[HSE] Li2MgRuO4 in P2/m, neutral Mg-on-Li antisite (site 1 of 2), 32-atom cell: theoretical gap between filled and empty levels = 0.860 eV, net spin moment of the cell = 7 μB, largest spin moment on one atom = 1.304 μB
[rVV10] Mn3VTe8 in R-3m (remark: without LO-TO splitting): highest zone-center phonon = 220 cm-1
[GGA-PBEsol] Zn2CdTe3 in Cmc21, (100) surface, 6.6 Å film: ionization potential = 5.56 eV
[r2SCAN+D3(BJ)] silver selenate in Fddd: formation energy = -0.54 eV/atom [observed: formation enthalpy = -420.5 kJ/mol (298 K)]
[r²SCAN] InPd2Zr in Fm-3m, (110) surface, 6.9 Å slab (remark: doubtful: the k-mesh, or the interpolation on it, may be too coarse): density of states within about 0.2 eV of the Fermi level = 0.512 states/eV per atom
[DSH] ferroelectric LiNbO3 in R3c, Re substituting for Nb, 1 in 8: theoretical gap between filled and empty levels = 2.236 eV, net spin moment of the cell = 2 μB, largest spin moment on one atom = 1.121 μB
[PET-OMAD-S (machine-learned potential)] TaZr5AsN5 in Cm, closely spaced impurity pair: interaction energy of the pair (negative for attraction) = -1.155 eV
[AM05] K3Mn2O8 in R-3m, neutral Mn vacancy, 26-atom cell: density of states within about 0.4 eV of the Fermi level = 0.955 states/eV per atom, spin polarisation near the Fermi level = 11.02 %, net spin moment of the cell = 0.826 μB, largest spin moment on one atom = 0.354 μB
[HSE] Ga8PAs7 in Pmm2, neutral Ga vacancy defect (site 5 of 5), 32 atoms per supercell: theoretical widest gap near the Fermi level = 0.779 eV, theoretical gap between filled and empty levels = 0.000 eV
[r²SCAN] Cu11NiLa in P-1, neutral Ni-on-Cu antisite defect (next to 8 Cu and 2 Ni), 26 atoms per supercell: mean outward shift of the defect site's first shell of neighbours = -0.020 Å, largest shift of a host atom = 0.048 Å
[HSE] HfPd6In in P4/mmm, neutral Pd-on-Hf antisite, 32-atom cell: density of states within about 0.4 eV of the Fermi level = 0.391 states/eV per atom
[HSE12s] Al4ZnFe3 in P4/mmm, neutral Al-on-Fe antisite defect (site 1 of 3), 32 atoms per supercell: density of states within about 0.4 eV of the Fermi level = 0.227 states/eV per atom, spin polarisation near the Fermi level = -15.42 %, net spin moment of the cell = 14.82 μB, largest spin moment on one atom = 2.971 μB